Computed values

crystal & space group & method & remark & enthalpy of mixing ΔH$_{mix}$ from the P3m1 end members ScGe$_{2}$InTe$_{5}$ and ScGe$_{2}$GaTe$_{5}$ [meV/atom] \\
\hline
Sc2Ge4InGaTe10 & P3m1 & DFT (PBEsol) & doubtful: it includes the strain energy of another functional's geometry & 1.359 \\